Calculated properties

## Ta-site Na in amorphous Ni<sub>50</sub>Ta<sub>50</sub>, site average
r2SCAN meta-GGA results
remark: a learned potential made the glass
net Bader charge of Na: 0.71 e
Bader volume of Na: 6.6 Å3
Na magmom: 0 Bohr magnetons
NN distance around Na: 2.50 angstrom